Calculated properties

Task: estimate the r²SCAN with HSE06 band edges result for the point defect V_Sr in Sr3B2S6 [C2/c] (site 4e at 0 0.02 0.25, in the growth that favours it most).
Answer: formation energy with Fermi level at valence band top (charge +2) 1.07 eV, formation energy with Fermi level at valence band top (charge 0) 1.45 eV, formation energy with Fermi level at valence band top (charge -1) 2.23 eV and formation energy with Fermi level at valence band top (charge -2) 3.45 eV

Q: What does r²SCAN with HSE06 band edges give for the point defect O_i in LaTmO3 [Pnma] (remark: further charges may be stable)?
A: The unpaired electrons (charge +2) is 0.00, the unpaired electrons (charge +1) is 1, the unpaired electrons (charge 0) is 0.00 and the unpaired electrons (charge -2) is 0.00.

Q: What does PBE0 give for Si_La–V_La in hexagonal lanthanum sesquioxide (remark: Si_La–v_La can rearrange into a lower defect)?
A: The binding energy (positive if they attract) (Si_La(+1) + v_La(-3) → Si_La–v_La(-2)) is 0.73 eV.

Q: What does DFT-r2SCAN give for the WRu7(10-11) surface [P-6m2] (terminated by WRu over 2 Ru)?
A: The work function is 4.52 eV.